With r²SCAN, we obtain for a single F-for-O substitution in an amorphous InGaZnO4 model obtained by cooling at 270 K ps⁻¹ (q = +1, fluoride, d(F–Ga) = 1.93 Å, d(F–Zn) = 2.01 Å, 2.42 Å) (remark: a learned potential made the glass) a highest harmonic wavenumber of the defect's atoms, with the host held of 445 cm-1 and a Bader charge of that F of -0.80 e.